* bare W(110) slab, reaction Mo(CO)6 → Mo(CO)5* + CO* at a full inhibitor layer of butyltrihydroxysilane (bound by Si(nBu)(OH)3 → SiC4H11O3* + ½ H2; 5.4 per nm²), less one molecule per cell,, 1.48 nm² cell, gas at 10 Pa: transition-state theory on optB88-vdW//r2SCAN+rVV10 (remark: not checked against measurements; from a constrained structure, not a true saddle; other bonds change too; the inhibitors move aside, over an unknown barrier; the reference layer relaxed to a lower form; with estimated vibrations) decadic logarithm of the reverse reaction rate constant, k in s⁻¹, at 250 °C 5.0
* pristine (100) surface of TiN, reaction MoOCl4 → MoOCl3* + Cl*, 1.16 nm² cell, gas at 10 Pa: transition-state theory on rev-vdW-DF2//r2SCAN+rVV10 (remark: this method missed its lab check on sticking probabilities; other bonds change too) decadic logarithm of the reverse reaction rate constant, k in s⁻¹, at 250 °C 3.8
* bare Ru(0001) slab, reaction Ru(PhEt)(Et-chd) → Ru(PhEt)* + Et-chd* (Ru(PhEt)(Et-chd) = (1-ethyl-1,4-cyclohexadiene)(ethylbenzene)ruthenium), 1.01 nm² cell, gas at 10 Pa: transition-state theory on optB88-vdW//r2SCAN+rVV10 (remark: r2SCAN+rVV10 missed its lab check on sticking probabilities; a higher saddle may lie on the way) decadic logarithm of the reverse reaction rate constant, k in s⁻¹, at 250 °C -8.5, log10 of the reactive uptake coefficient at 250 °C 0.0